r2SCAN meta-GGA run on In4SeS4 in C2/m finished: heat of formation = -0.65 eV/atom
r2SCAN meta-GGA run on Ba3Mg2Cu2As4 in P-3m1 finished: heat of formation = -1.02 eV/atom
r2SCAN meta-GGA run on V2ZrTiSi4 in Pm finished: heat of formation = -0.57 eV/atom
rVV10 run on TaVS4 in C2/m finished: heat of formation = -1.07 eV/atom
r2SCAN meta-GGA run on TaFeIrNi in Pmmm finished: heat of formation = -0.37 eV/atom
GGA-PBEsol run on HfTiSi4C6 in Cm finished: heat of formation = -0.09 eV/atom
GGA-PBEsol run on ordered PdGe1.5Si0.5 in Aem2 finished: heat of formation = -0.28 eV/atom
rev-vdW-DF2 run on Zr2WTe6 in C2/m finished: heat of formation = -0.51 eV/atom
r2SCAN+rVV10 run on CaRuIn in Pnma finished: heat of formation = -0.08 eV/atom
PET-OMat-S (machine-learned potential) run on CSe2 in Pna2_1 (remark: doubtful: it includes the strain energy of another functional's geometry) finished: heat of formation = 0.66 eV/atom
r2SCAN meta-GGA run on V3Te4 in R-3 finished: heat of formation = -0.38 eV/atom
MACE-MPA-0 (machine-learned potential) run on TaWN2 in Imm2 finished: heat of formation = -0.67 eV/atom